First-principles data

Q: What does PBEsol on r2SCAN+rVV10 geometries give for a free-standing (100) film of 6 cation layers cut from polar orthorhombic (Pca21) HfO2 (polar axis c, 1×2 cell, bare, doped with 1 La for Hf and 1 interstitial H per 51 Å² cell, dopants in the middle layers) (remark: not checked against measurements; the doped film is only metastable)?
A: The dissolution energy of hexagonal La$_2$O$_3$ together with H$_2$O (displaced host cations form monoclinic HfO$_2$) is 0.559 eV per La and the absolute change on doping in the vacuum-level difference between the two faces is 0.13 eV.

Task: estimate the one-shot HSE06 on r2SCAN+rVV10 orbitals and geometries result for a free-standing (100) slab of polar orthorhombic (Pca21) ZrO$_2$ with 6 cation layers (polar axis c, 1×2 cell, bare, doped with 1 La for Zr and 1 interstitial H per 51 Å² cell, dopants in the outermost cation layer) (remark: not checked against measurements; the doped film is only metastable).
Answer: dissolution energy of hexagonal La$_2$O$_3$ together with H$_2$O (displaced host cations form monoclinic ZrO$_2$) -1.785 eV per La